Calculated properties

When LiI·H2O (Pmma) is calculated with r²SCAN+D4, the calculated density is 3.30 g/cc and the formation energy with respect to competing phases is -3 meV per atom. Experiment gives LiI(H2O) (phase not stated) a density of 3.13 g/cm³.
We ran DFT-r2SCAN on terbium nickel arsenide (TbNi2As2) (P4/nmm) (remark: 4f moments left out) and found that its magnetic moment is 0.0 μB per atom.
When spinel Cd2SiO4 is calculated with DFT-r2SCAN, the ΔE_f is -2.0 eV per atom.
When Pb2ThO4 (P4/mmm) is calculated with DFT-r2SCAN, the electron effective mass is 0.38 mₑ.